Compound & Space group & Functional & Electron effective mass m* [m₀] \\
\hline
monoclinic Cr₂MnNa₃O₆ & C2/m & r2SCAN+U & 15.00 \\